α-quartz silicon(IV) oxide, carbon-arsenic pair (C(Si)–As(Si)), charge 0, spin 1/2, about C1 symmetry, nucleus: O with 1 C at 1.39 Å and 1 Si at 1.66 Å, 3.94 Å from the atom with the most spin by r²SCAN on HSE06 geometries (remark: this charge is never the stable one; in a test radical the isotropic part was over 25% off the all-electron value) => isotropic ¹⁷O hyperfine constant A_iso -6.17 MHz, axial component of the ¹⁷O hyperfine tensor, (A∥ − A_iso)/2 -7.40 MHz
monoclinic HfO2 (P21/c), interstitial Fe, charge +1, spin 3/2, about Ci symmetry, nucleus: O with 1 Fe at 2.04 Å and 3 Hf at 2.12 to 2.16 Å, 2.04 Å from the atom with the most spin, mean of 2 alike by HSE06 => isotropic ¹⁷O hyperfine constant A_iso -11.7 MHz, axial component of the ¹⁷O hyperfine tensor, (A∥ − A_iso)/2 -1.91 MHz, nuclear quadrupole coupling constant of ¹⁷O 1.68 MHz, nuclear quadrupole coupling asymmetry η 0.60, spin density integrated over the atom's Voronoi cell 0.039 electrons, integrated s spin density inside the atomic PAW sphere 0.004 electrons
α-aluminum(III) oxide, hafnium-for-aluminum substitution, charge 0, spin 1/2, about C3 symmetry, nucleus: O with 3 Al at 1.84 to 2.00 Å and 1 Hf at 2.17 Å, 2.17 Å from the atom with the most spin, mean of 3 alike by PBEsol on HSE06 geometries => isotropic ¹⁷O hyperfine constant A_iso -23.5 MHz, axial component of the ¹⁷O hyperfine tensor, (A∥ − A_iso)/2 -2.17 MHz, nuclear quadrupole coupling constant of ¹⁷O 2.36 MHz, spin density integrated over the atom's Voronoi cell 0.028 electrons